{"formula": "Heusler Co2FeIn", "sg": "Fm-3m, No. 225", "xc": "r2SCAN meta-GGA", "compression modulus [GPa]": 162}
{"formula": "TaV2Ni6Mg3", "sg": "Cmmm", "xc": "r2SCAN meta-GGA", "compression modulus [GPa]": 135}
{"formula": "orthorhombic La2RhCuGe4", "sg": "Amm2, No. 38", "xc": "SevenNet-0 (machine-learned potential)", "compression modulus [GPa]": 90}
{"formula": "Nb7Si", "sg": "I4/mmm", "xc": "MACE-MPA-0 (machine-learned potential)", "compression modulus [GPa]": 191}
{"formula": "hexagonal Fe6In2SnSb", "sg": "P-6m2, No. 187", "xc": "SevenNet-0 (machine-learned potential)", "compression modulus [GPa]": 100}
{"formula": "tetragonal Ba3Bi2O7", "sg": "I4/mmm, No. 139", "xc": "MACE-MPA-0 (machine-learned potential)", "compression modulus [GPa]": 95}
{"formula": "orthorhombic Zr3Bi2Sb", "sg": "Cmcm, No. 63", "xc": "DFT (PBEsol)", "compression modulus [GPa]": 99}
{"formula": "ScYSe3", "sg": "P21/m", "xc": "r2SCAN meta-GGA", "compression modulus [GPa]": 39}
{"formula": "MnNi5", "sg": "P-62m", "xc": "DFT (PBEsol)", "compression modulus [GPa]": 201}
{"formula": "GaAl2As3", "sg": "P3m1", "xc": "DFT (PBEsol)", "compression modulus [GPa]": 72}
{"formula": "monoclinic Ni3Ag2Cu2", "sg": "C2/m, No. 12", "xc": "EAM (force field)", "compression modulus [GPa]": 115}
{"formula": "orthorhombic RuCo4Ni", "sg": "Amm2, No. 38", "xc": "SevenNet-l3i5 (machine-learned potential)", "compression modulus [GPa]": 208}
{"formula": "V3CuN", "sg": "Pm-3m", "case": "on the lattice of Co3CuN", "xc": "HSE06 hybrid DFT", "compression modulus [GPa]": 337}
{"formula": "orthorhombic FePd3Au", "sg": "Cmcm, No. 63", "xc": "DFT (PBEsol)", "compression modulus [GPa]": 193}
{"formula": "Mg2SbN3", "sg": "C2/c", "xc": "PET-OMat-S (machine-learned potential)", "compression modulus [GPa]": 118}
{"formula": "IrRh6In", "sg": "P4/mmm", "xc": "r2SCAN meta-GGA", "compression modulus [GPa]": 252}